{"formula": "rutile GeO2", "sg": "P42/mnm", "case": "Ir on Ge's site, charge 0, spin 1/2, about D2h symmetry, nucleus: O with 2 Ge at 1.86 to 1.89 Å and 1 Ir at 1.97 Å, 1.97 Å from the atom with the most spin, mean of 4 alike", "xc": "DD-PBE0 on HSE06 geometries", "isotropic ¹⁷O hyperfine coupling a [MHz]": -2.96, "axial ¹⁷O hyperfine coupling b (A∥ = a + 2b) [MHz]": -5.97, "quadrupole coupling eQVzz/h of ¹⁷O [MHz]": 8.26, "net spin on the atom (in its Voronoi cell) [electrons]": 0.031}